Calculated properties

According to r2SCAN+rVV10, the reaction Y-O + H2O → Y-OH + H-O of one molecule with one Y-O bond in a-Y$_2$Si$_2$O$_7$ (at one 2.26 Å bond picked for a low product, with the attacked Y bonded to 8 O, and the leaving O to 1 Si and 2 Y at angles of 98° and 141° to the bond) (remark: a learned potential made the glass; other bonds change too; the attacked bond doesn't fully break; a higher saddle may lie on the way) has a change in zero-point energy from the isolated gas molecule and empty glass to the transition state of 0.00 eV. At the r2SCAN + T-matrix and Boltzmann transport level, the $\mathrm{Cu_{i}}$ defect in indium monophosphide (charge +1, no free-carrier scattering) (remark: this method missed its lab check on dopants that give free carriers; the defect's scattering is probably a little low; rough, as an atom is too loosely held to be harmonic) shows a κ$_L$ at 300 K with 1 × 10¹⁷ defects/cm³ of 63.7 W/(m K), a phonon thermal conductivity at 300 K and a defect density of 1 × 10¹⁸ cm⁻³ of 60.2 W/(m K), a lattice thermal conductivity (LTC) with 1 × 10^19 defects/cm^3 at T = 300 K of 46.9 W/(m K), a lattice heat conductivity for 1 × 10²⁰ defects per cubic centimetre at 300 K of 25.4 W/(m K) and a κ$_L$ at 300 K with 1 × 10²¹ defects/cm³ of 12.2 W/(m K). At the PBEsol level, Ni at the coincidence interface of Rh(111) with Ti-terminated TiN(111) (one solute atom per 1.00 nm², matched at 16:13 surface cells, rotated by 13.9°, TiN strained by -0.4% and -0.4%) (remark: the same calculation in r2SCAN missed its lab check; an idealized interface, with no sites tried inside the TiN; the conductor would break within itself first) shows a solute-induced change in the work of separation per solute atom in the Rice-Wang model, solute on the Rh side after fracture (negative = embrittling) of 0.15 eV. According to LAK on r2SCAN geometries, an O atom (bonded to 1 In, 2 Ga and 1 Zn at 1.84 to 2.36 Å) in a-In–Ga–Zn–O with cation ratio In:Ga:Zn = 4:2:3 (defect-free, quenched sample 1) (remark: such values missed their lab check; a learned potential made the glass; the sign means little, as η is near 1) has a nuclear quadrupole coupling constant C_Q of ¹⁷O of 3.30 MHz. According to rev-vdW-DF2 on r2SCAN+rVV10 geometries, one Ru atom on free-standing monolayer GaS with one S vacancy in the upper face (remark: not checked against measurements; the highest hop lies on one face, not in the crossing; leaving the opening costs more) has an activation energy for penetration of the sheet from its lowest-energy site of 5.09 eV. According to optB88-vdW//rev-vdW-DF2, O-precovered Ir(111) (7.8 O per nm²) with adsorbed CH$_2$C (1.03 nm² cell) (remark: the same calculation in rev-vdW-DF2 missed its lab check on clean surfaces) has an E$_f$ (vs. CH$_4$(g), H$_2$(g)) of 2.51 eV and a change in adsorbate binding energy from the clean surface (positive = weakened, negative = strengthened) of 1.08 eV. According to LDA, cubic zinc-blende Al$_{0.67}$Sc$_{0.33}$N with 2.08% of the cations substituted by In (stress-free, one quasi-random Al31Sc16InN48 cell) (remark: not checked against measurements) has a unit-cell parameter a of 4.507 Å. At the HSE06 level, substitutional defect Ta_W in an unsupported 2H-WSe$_2$ sheet one monolayer thick (remark: depends on the cell's size; a lower bound, as the guest's own compounds aren't counted; not checked against measurements) shows a formation energy of the neutral defect, W-rich, relative to body-centred cubic Ta of -0.70 eV and a formation energy of the neutral defect, Se-rich, relative to body-centred cubic Ta of -2.64 eV. According to ωB97X-D3(BJ), the transition state of the gas-phase reaction Si(CH3)3(NHSi(CH3)3) + SiH(OSiH3)3 → Si(CH3)3(Si(OSiH3)3) + Si(CH3)3(NH2) (singlet path; second reactant: a molecular model of a hydride; surface modeled: silica) has an imag. freq. (abs. value) of 160 cm⁻¹ and an overall charge on the first reactant's atoms by Hirshfeld (stockholder) partitioning of 0.40 e. At the r²SCAN level, HfO$_2$ in the tetragonal P42/nmc structure with Mg replacing 6.25% of the cations, charge-balanced by vacancies on 3.12% of the O sites (clamped to the polar phase's (111) plane at +2% biaxial strain, in its own lowest orientation, one quasi-random Hf30Mg2O62 cell) (remark: not checked against measurements; the tetragonal cell is distorted, and is tetragonal only on average) shows a shortest edge length of the pseudo-cubic unit cell of 5.087 Å, a length of the middle pseudocubic axis of 5.094 Å and a longest edge of the pseudocubic cell of 5.187 Å. According to CCSD(T)-corrected RPA+rSE//r2SCAN+rVV10, RuCp2 adsorbed on amorphous Si3N4 with 4.3 NH2 and 4.3 NH per nm² (coverage 0.86 per nm², intact) (remark: not checked against measurements; the cluster correction is less sure than usual; one small patch, and a learned potential made the glass; the surface is metastable, as it has a lower form) has an adsorption energy E$_{ads}$ (negative = exothermic) of -0.67 eV. At the DD-PBE0 level, N_O in amorphous In-Ga oxide (In:Ga = 1:5) (at an O site originally bonded to Ga at 1.83 Å, Ga at 1.85 Å, In at 2.13 Å) (remark: a learned potential made the glass; not checked against measurements, and a related check on crystals missed; a single hole may be bound too weakly; one site in one model) shows a (+/0) donor level below the conduction band of 2.36 eV, a (0/-) acceptor level below the conduction band of 1.51 eV, a (+/0) donor level above the valence band of 2.10 eV and a (0/-) acceptor level above the valence band of 2.94 eV. At the PBEsol level, Ta$_5$Ni$_4$P$_4$ (I4/m) (r2SCAN structure) shows an a-axis ρ₀λ figure of merit in the constant-mean-free-path approximation of 25.1 ×10⁻¹⁶ Ω m², a resistivity–mean free path product for transport along c, constant-λ approximation of 21.1 ×10⁻¹⁶ Ω m² and a product of bulk resistivity and electron mean free path ρ$_{0λ}$ (constant λ, conductivity averaged over directions) of 23.6 ×10⁻¹⁶ Ω m². According to DD-r2SCAN, the $\mathrm{Hf_{Al}}$ defect in alpha-aluminum(III) oxide (R$\bar{3}$c) (in its lowest form at each charge) (remark: not checked against measurements) has a defect relaxation volume in charge state -1 at E$_F$ = E$_{VBM}$ of 16.7 Å^3, a ΔV$_{rel}$ (q = -1, E$_F$ = E$_C$) of 8.6 Å^3, a strain derivative of the defect formation energy, dE_f/dε, for biaxial tension in the (001) plane, q = -1, E$_F$ at the VBM of -652 meV/% and a strain coefficient of the formation energy for uniaxial stress along [100], tension positive, charge state q = -1, E$_F$ = VBM of -230 meV/%. According to r2SCAN+rVV10, a shorted capacitor of wurtzite Al0.67Sc0.33N (0001) on Ti-ended TiN(111) and under Ru(0001) (8 cation planes thick, ordered alloy with zigzag chains of the rarer cation, rock-salt TiN and hcp Ru strained to fit the film, abrupt single-domain model, polarized away from the top interface, planes counted from the interface that the polarization points away from) (remark: not checked against measurements; the bottom electrode is strained by up to 5.6%) has a layer-projected DOS at the Fermi energy, cation layer 1 of 0.023 per eV per cation, a layer-projected DOS at the Fermi energy, cation layer 2 of 0.0022 per eV per cation, a layer-projected DOS at the Fermi energy, cation layer 3 of 0.00033 per eV per cation, a layer-projected DOS at the Fermi energy, cation layer 4 of 7.4e-05 per eV per cation, a layer-projected DOS at the Fermi energy, cation layer 5 of 0.00025 per eV per cation and a layer-projected DOS at the Fermi energy, cation layer 6 of 0.0010 per eV per cation. At the B3LYP-D4/C-PCM level, the second transition state in the aqueous cleavage of the Si-O bond of Si(OSiH3)2(OH)-OSiH3 (a cluster model of SiO2) by two HF (3 further explicit waters, etchant at 1 mol/L, its parts already together, associative path; at this point: H transfer) shows a length of the Si–O bond to the leaving group of 1.854 Å and an unsigned wavenumber of the imaginary mode of 515 cm⁻¹. According to scalar-relativistic r2SCAN, an isolated system of one neutral iridium atom and one neutral mercury atom (lowest electronic state found, spin-unrestricted) (remark: spin-contaminated, so the true ground state's may differ) has a net number of unpaired spins at a separation of 0.45 Å of 1 and a net number of unpaired spins at a separation of 1.2 Å of 1. According to harmonic transition-state theory on RPBE//rev-vdW-DF2, the reaction Mo((CH3)3CNH2)((CH3)3CN)(NH2)* → Mo((CH3)3CN)(NH2)* + (CH3)3CNH2* on Mo/N-terminated β-Mo2N(001) (remark: the program warned about an electronic state; the saddle is mainly another motion than the bond's breaking) has a log₁₀(k_−1/s⁻¹), reverse step, per site with θ = 1 for each reacting adsorbate, T = 300 °C of 6.4. At the LAK + Boltzmann transport level, L12 Al3Lu(111) with a flat, clean surface (primitive surface cell) (remark: the same calculation in r2SCAN missed its lab check on pure metals) shows a non-specularity 1 − p of electron scattering (0 if specular) of 0.647, a (ρ − ρ$_{bulk}$)·d per surface of a thick film of 14.30 μΩ cm nm, a fraction of drift momentum lost in electron scattering, 1 - p, before relaxation (0 if specular) of 0.669 and a surface-scattering contribution to the resistivity–thickness product per surface, thick-film limit, for fully diffuse scattering (p = 0) of 22.10 μΩ cm nm. According to harmonic transition-state theory on optB88-vdW//rev-vdW-DF2, the reaction Ru(hfac)2(CO)2* + O* → Ru(hfac)(CO)2* + CF3C(O)2CHC(CF3)O* on Ru(0001) (hfac: hexafluoroacetylacetonate) (remark: the same calculation in rev-vdW-DF2 missed its lab check on barriers; only an estimate, as no saddle converged) has a 200 °C forward rate constant per site at unit coverages, log10(k/s⁻¹) of -5.4, a 300 °C forward rate constant per site at unit coverages, log10(k/s⁻¹) of -1.7, a 400 °C forward rate constant per site at unit coverages, log10(k/s⁻¹) of 1.0 and a log₁₀(k_−1/s⁻¹), reverse step, per site with θ = 1 for each reacting adsorbate, T = 300 °C of -4.7. According to DD-PBE0 on HSE06 geometries, the $\mathrm{Zn_{Si}}$–$\mathrm{As_{Si}}$ pair in elemental silicon (charge +1, spin 1, about C3v symmetry, nucleus: Si with 3 Si at 2.33 to 2.35 Å and 1 Zn at 2.44 Å, 2.44 Å from the atom with the most spin, mean of 3 alike) (remark: the ground state is unsure; probably depends on the cell's size; the isotropic part lacks core polarization) has a Fermi-contact hyperfine coupling a for silicon-29 of -21.2 MHz and a ²⁹Si anisotropic hyperfine parameter b (with A∥ = a + 2b) of -10.8 MHz. According to r2SCAN+rVV10//rev-vdW-DF2, the elementary step BHI₂* + * → BI₂* + H* on Cu(111) (remark: the same calculation in rev-vdW-DF2 missed its lab check; only an estimate, as no saddle converged; the top lies below the separated reactants or products) has an intrinsic activation energy of the surface step, from the adsorbed reactant of -0.32 eV and a TS energy vs. gas-phase reactant of -1.20 eV. At the HSE06+rVV10 on r2SCAN+rVV10 geometries level, one K atom on suspended single-layer 1T-TiS$_2$ with a closest-spaced pair of V_S, one per face (remark: not checked against measurements; the empty opening is metastable) shows an activation energy for penetration of the sheet from the site where it lands of 2.34 eV. At the ωB97M-V//ωB97X-D3(BJ) level, gaseous RhO⁻ (triplet, anion of: rhodium monoxide) shows a quintet-state electronic energy with respect to the triplet state of 0.34 eV. At the HSE06-D3(BJ)//r2SCAN+rVV10 level, the reaction H(g) + CH3* → CH2* + H2(g) (abstraction by a radical) at a surface Si atom on 4H-SiC(0001) that is otherwise covered with H (a neighbouring Si bears H, 0.98 nm² cell) (remark: not checked against measurements) shows an energy of the separated products relative to the separated reactants of -0.01 eV. According to PBEsol, the Σ83 (735)[11-2] symmetric tilt grain boundary in rock-salt MgO (remark: from thin grains and few k-points, so it can be tenths of an eV off; the two grains' band edges are offset, which narrows the gap) has an energy of the highest occupied state relative to the bulk valence-band top of 0.37 eV and a lowest unoccupied level measured from the bulk CBM of -1.14 eV. At the transition-state theory on HSE06-D3(BJ)//r2SCAN+rVV10 with a ωB97M-V cluster correction level, the etch step (*Ge)2GeF2 + HF(g) + H2O(g) → (*Ge)GeF3 + *GeH + H2O(g) (HF breaking the Ge-Ge back bond, with H2O as the proton's relay; once the site has reacted with 1 HF) on Ge(100)-(2×1), with one H on each dimer atom (1.28 nm² cell) (remark: r2SCAN+rVV10 missed its lab check on barriers; a lower path may exist) shows a log10 k (k in s⁻¹, reaction from the adsorbed state, 25 °C) of -18.0, a log10 k (k in s⁻¹, reaction from the adsorbed state, 250 °C) of -5.4 and a log10 k (k in s⁻¹, reaction from the adsorbed state, 600 °C) of 1.3. At the r²SCAN level, Gd–Si co-doped polar o-phase HfO$_2$ (Pca2_1) with Gd on 12.5% and Si on 6.25% of cation sites, compensated by vacancies on 3.12% of O sites (stress-free, one quasi-random Hf26Gd4Si2O62 cell, single domain, axis 1 the long one and 3 along the polarization as counted from fluorite) (remark: not checked against measurements; the polar phase is strongly distorted) shows a piezoelectric charge constant d31 of -6.4 pm/V, a piezoelectric charge constant d32 of -2.5 pm/V, a piezoelectric charge constant d15 of -0.4 pm/V and a piezoelectric charge constant d24 of 14.9 pm/V. According to r²SCAN, an O atom (bonded to 1 In, 2 Ga and 1 Zn; 3.84 Å from the defect) at interstitial H (charge -1; as H on metal; nearest metals In at 1.9 Å, In at 2.0 Å, Ga at 2.8 Å, Ga at 3.0 Å and In at 3.3 Å) in amorphous In-Ga-Zn oxide (In:Ga:Zn = 2:2:1) (remark: such values missed their lab check; a learned potential made the glass; usually not the lowest form at this charge) has a nuclear quadrupole coupling constant C_Q of ¹⁷O of 3.17 MHz and an electric field gradient asymmetry parameter of 0.43. At the B2GP-PLYP-D3(BJ)//ωB97X-D3(BJ) level, gaseous Ru(CO)2 (name: dicarbonylruthenium) shows a triplet energy relative to the singlet (without ZPE) of 0.43 eV. At the PBEsol level, Gd-doped rocksalt Al$_{0.83}$Sc$_{0.17}$N with 16.7% of the cation sites substituted (stress-free, one quasi-random Al32Sc8Gd8N48 cell) (remark: not checked against measurements) shows a unit-cell parameter a of 4.330 Å. According to PBE0-D3(BJ), the gas-phase reaction Ba(OiPr)2 → Ba(OH)(OiPr) + propene has an imaginary frequency of the transition state (absolute value) of 1086 cm⁻¹, a C···H separation in the TS structure for the bond undergoing scission of 1.641 Å, an O···C separation in the TS structure for the bond undergoing scission of 1.514 Å and a d$_{TS}$(O-H), forming bond of 1.098 Å.